Simulation summary

[PBE+D4] AlN in F-43m, +1.5% uniaxial strain along [111]: strain energy = 3.029 meV/atom, σ_uniaxial (tensile > 0) = 6.328 GPa
[MACE-MPA-0 (machine-learned potential)] Co3Cu2 in P-3m1, No. 164, under uniaxial strain of +2.4% in the [0001] direction: strain energy = 5.141 meV/atom, σ_uniaxial (tensile > 0) = 5.973 GPa
[PET-OMat-S+D3(BJ) (machine-learned potential)] TiSn2Se6, sheet, -3% uniaxial strain along a shortest lattice vector: strain energy = 6.524 meV/atom, uniaxial membrane stress (negative in compression) = -1.778 N/m
[PBE] ordered In0.75Ga0.25N in P3m1, No. 156, under uniaxial strain of +0.8% in the [0001] direction: strain energy = 0.575 meV/atom, σ_uniaxial (tensile > 0) = 1.643 GPa
[PET-MAD-S 1.6 (machine-learned potential)] AgAl4 in P-6m2, No. 187, -2% (11-20) biaxial strain: strain energy = 5.209 meV/atom, average in-plane normal stress (+ tensile, − compressive) = -2.456 GPa
[SevenNet-0 (machine-learned potential)] Ca2MgZn3O6 in R3, -3% biaxial strain in the (0001) plane: strain energy = 11.11 meV/atom, average in-plane normal stress (+ tensile, − compressive) = -4.393 GPa
[vdW-DF2] beta-quartz silicon(IV) oxide, under uniaxial strain of +0.5% in the [0001] direction: strain energy = 0.095 meV/atom, σ_uniaxial (tensile > 0) = 0.441 GPa
[PBE+D3(BJ)] InGa5As6 in P3m1, No. 156, under uniaxial strain of -2% in the [0001] direction: strain energy = 3.803 meV/atom, σ_uniaxial (tensile > 0) = -2.583 GPa
[r2SCAN] half-Heusler TiCoAs, [001]–[110] shear strain: +1.5%: strain energy = 1.043 meV/atom, shear stress = 1.545 GPa
[LDA] Al3P2As in P3m1, No. 156, under uniaxial strain of -1.5% in the [0001] direction: strain energy = 2.166 meV/atom, σ_uniaxial (tensile > 0) = -2.223 GPa
[MACE-MPA-0 (machine-learned potential)] GaGeSiO6 in P2, No. 3, under biaxial strain of +1.5% in the (010) plane, other dimensions fixed: strain energy = 3.823 meV/atom, average in-plane normal stress (+ tensile, − compressive) = 2.396 GPa
[PBEsol] Ge2BiSb3Te8 in Cm, -3% uniaxial strain along [010]: strain energy = 3.027 meV/atom, σ_uniaxial (tensile > 0) = -1.295 GPa
[r2SCAN] SnPbSeTe in P4/mmm, No. 123, under uniaxial strain of +3% in the [001] direction: strain energy = 9.144 meV/atom, σ_uniaxial (tensile > 0) = 2.969 GPa
[PBE] ordered Sn0.125Si0.875C in P3m1, No. 156, +1.6% (0001) biaxial strain: strain energy = 8.771 meV/atom, average in-plane normal stress (+ tensile, − compressive) = 7.682 GPa
[PBEsol] Cd2InAl3O8 in Cm, No. 8, under biaxial strain of +4.5% in the (001) plane, other dimensions fixed: strain energy = 48.84 meV/atom, average in-plane normal stress (+ tensile, − compressive) = 14.03 GPa
[PBEsol] InAlPAs in Pmm2, +1.5% biaxial strain in the (001) plane: strain energy = 3.119 meV/atom, average in-plane normal stress (+ tensile, − compressive) = 1.388 GPa
[PET-OMat-S (machine-learned potential)] Ag2ZnGeS4 in I-4, No. 82, under biaxial strain of +1.5% in the (001) plane, other dimensions fixed: strain energy = 3.870 meV/atom, average in-plane normal stress (+ tensile, − compressive) = 1.813 GPa
[LDA] InGa2AlSe6 in R3, -1% uniaxial strain along [0001]: strain energy = 0.702 meV/atom, σ_uniaxial (tensile > 0) = -0.985 GPa
[MACE-MPA-0 (machine-learned potential)] Lu2CdS4 in Fd-3m, +1.6% biaxial strain in the (001) plane, other dimensions held: strain energy = 5.465 meV/atom, average in-plane normal stress (+ tensile, − compressive) = 2.151 GPa
[LDA] CdGeS2 in I4/mcm, +3.6% biaxial strain in the (001) plane (remark: doubtful: it includes the strain energy of another functional's geometry): strain energy = 16.62 meV/atom
[Tersoff (force field)] ordered Ge0.1Si0.9 in R3m, No. 160, +1.6% uniaxial deformation along [0001], cell otherwise fixed: strain energy = 3.007 meV/atom, σ_uniaxial (tensile > 0) = 2.927 GPa
[PBE+rVV10L] rock-salt lead monoselenide in Fm-3m, No. 225, +1% (001) biaxial strain: strain energy = 2.299 meV/atom, average in-plane normal stress (+ tensile, − compressive) = 1.273 GPa
[PBEsol] CdZn2O3 in Cm, No. 8, +3% uniaxial deformation along [100], cell otherwise fixed (remark: doubtful): strain energy = 5.665 meV/atom
[PBE] potassium strontium orthovanadate in Pnma, No. 62, under biaxial strain of +3% in the (100) plane, other dimensions fixed: strain energy = 9.455 meV/atom, average in-plane normal stress (+ tensile, − compressive) = 3.238 GPa
[PET-OMat-S (machine-learned potential)] Fe2CoNi in Pmmm, No. 47, +2% (001) biaxial strain: strain energy = -6.413 meV/atom, average in-plane normal stress (+ tensile, − compressive) = -0.024 GPa
[PBEsol] ordered Cd0.5Zn0.5O in P3m1, No. 156, +3% (0001) biaxial strain: strain energy = 9.407 meV/atom, average in-plane normal stress (+ tensile, − compressive) = 3.549 GPa
[r2SCAN] Ce3Tl in Pm-3m, +3% biaxial strain in the (001) plane (remark: doubtful): strain energy = 8.845 meV/atom, average in-plane normal stress (+ tensile, − compressive) = 2.048 GPa
[SevenNet-0 (machine-learned potential)] VCrMo2N4 in P-3m1, No. 164, under biaxial strain of -3.6% in the (0001) plane, other dimensions fixed: strain energy = 72.37 meV/atom, average in-plane normal stress (+ tensile, − compressive) = -37.07 GPa
[optB88-vdW] ordered Mo0.75W0.25S2 in Imm2, No. 44, under biaxial strain of +2% in the (010) plane, other dimensions fixed: strain energy = 12.31 meV/atom, average in-plane normal stress (+ tensile, − compressive) = 5.121 GPa
[PBEsol] α-trilithium nitride, +1% (0001) biaxial strain: strain energy = 0.715 meV/atom, average in-plane normal stress (+ tensile, − compressive) = 1.525 GPa
[PET-OMAD-S (machine-learned potential)] Ge2Si4C in Cm, -3% biaxial strain in the (010) plane: strain energy = 20.79 meV/atom, average in-plane normal stress (+ tensile, − compressive) = -6.469 GPa
[MACE-MPA-0 (machine-learned potential)] MgZn4O5 in R-3m, -1.5% biaxial strain in the (0001) plane, other dimensions held: strain energy = 6.044 meV/atom, average in-plane normal stress (+ tensile, − compressive) = -6.618 GPa